Computed values

defect chalcopyrite Al2HgTe4; DFT-HSE06; valence band complexity factor Nv*K* from HSE06: 0.7; HSE06 hole effective mass along the lightest direction: 0.52 mₑ; HSE06 hole effective mass along the heaviest direction: 0.74 mₑ; smallest HSE06-calculated vertical energy distance from the hole band to the next band near the VB edge: 0.08 eV; assured hole Fermi surface complexity factor (HSE06): 0.7; assured hole density-of-states effective mass (HSE06): 0.48 mₑ
C2N2 [Pbca, No. 61]; DFT-HSE06; valence band complexity factor Nv*K* from HSE06: 1.1; HSE06 hole effective mass along the lightest direction: 2.58 mₑ; HSE06 hole effective mass along the heaviest direction: 6.33 mₑ; smallest HSE06-calculated vertical energy distance from the hole band to the next band near the VB edge: 0.04 eV; assured hole Fermi surface complexity factor (HSE06): 1.1; assured hole density-of-states effective mass (HSE06): 3.35 mₑ